Computed values

Ti2WMoS2Se6 (Pmm2), +1% biaxial strain in the (010) plane | r2SCAN+D3(BJ) | DOS within ~0.4 eV of EF: 0.491 states/eV per atom | strain energy Es: 2.546 meV atom⁻¹ | avg. in-plane stress (+ = tension): 1.920 GPa
monoclinic Pd3Sn4 (C2/m, #12) | SG4 | DOS within ~0.4 eV of EF: 0.367 states/eV per atom